Computed values

* isolated Mn adatom on Ir(111) under 3% biaxial tensile strain: r2SCAN+rVV10 (remark: the program warned about an electronic state) shortest distance to an Ir atom at the transition state of the lowest-barrier hop 2.45 Å, h_TS of the easiest hop (zero at the clean surface's outermost atom) 1.94 Å, net atomic charge from Bader analysis at the saddle of the easiest hop 0.81 e, absolute value of the Hirshfeld-projected spin moment on the adatom, easiest-hop TS 4.49 Bohr magnetons